hybrid DFT (HSE06) gives Al3As2Sb in No. 31 a calculated largest spacing between adjacent energy levels near the Fermi level of 1.303 eV and a calculated E_LUMO − E_HOMO of 1.303 eV.

r²SCAN+D4 gives Se(S) in CdI2-type silicon disulfide (5.56% Se) a calculated largest spacing between adjacent energy levels near the Fermi level of 1.613 eV and a calculated E_LUMO − E_HOMO of 1.613 eV.

r²SCAN0 predicts that neutral V(Te) (site 1 of 5) in ordered Hg0.6Zn0.4Te in No. 8 (30-atom cell) has a calculated largest spacing between adjacent energy levels near the Fermi level of 1.515 eV and a calculated E_LUMO − E_HOMO of 1.515 eV.

DFT-PBEsol gives H4FeO2Br2 in No. 12 a calculated largest spacing between adjacent energy levels near the Fermi level of 0.454 eV and a calculated E_LUMO − E_HOMO of 0.000 eV.

DFT-PBEsol predicts that a neutral Zn vacancy (site 2 of 3) in Mg2Zn3S2Te3 in Cm (30-atom cell) (remark: doubtful: the moment doesn't fit the electron count, so bands are partly filled on this k-mesh) has a calculated largest spacing between adjacent energy levels near the Fermi level of 1.405 eV and a calculated E_LUMO − E_HOMO of 0.000 eV.

DD-RSH-CAM gives neutral V(C) in RbAg3CdC6N6 in No. 149 (34-atom cell) a calculated largest spacing between adjacent energy levels near the Fermi level of 5.118 eV, a calculated E_LUMO − E_HOMO of 5.118 eV, a net magnetic moment of the simulation cell (spin only) of 2 Bohr magnetons and a maximum site-projected spin moment of 1.611 Bohr magnetons.

hybrid DFT (HSE06) gives As(Ge) (next to 2 Ge and 2 Si) in GeSi2 in No. 69 (1 in 12) a calculated largest spacing between adjacent energy levels near the Fermi level of 0.569 eV and a calculated E_LUMO − E_HOMO of 0.000 eV.

DD-r²SCANH predicts that Ge(P) (site 2 of 2) in BaH2SiP4O14 in No. 2 (1 in 8) (remark: doubtful) has a calculated largest spacing between adjacent energy levels near the Fermi level of 5.443 eV.